1. Ca3YW6Si8 (P1): r2SCAN relative excess of N(E) just below E_F over N(E) just above -32 %, DOS on the side of E_F with fewer states 0.22 per eV per atom
2. CaPd3 (P63/mmc): r2SCAN relative excess of N(E) just below E_F over N(E) just above 51 %, DOS on the side of E_F with fewer states 0.43 per eV per atom
3. Y4MgIrSi2 (I4/mcm): r2SCAN relative excess of N(E) just below E_F over N(E) just above 18 %, DOS on the side of E_F with fewer states 0.40 per eV per atom
4. W2ReSi (P42/mmc): r2SCAN relative excess of N(E) just below E_F over N(E) just above -7 %, DOS on the side of E_F with fewer states 0.43 per eV per atom
5. Ti3N (Cmmm): r2SCAN relative excess of N(E) just below E_F over N(E) just above 20 %, DOS on the side of E_F with fewer states 0.48 per eV per atom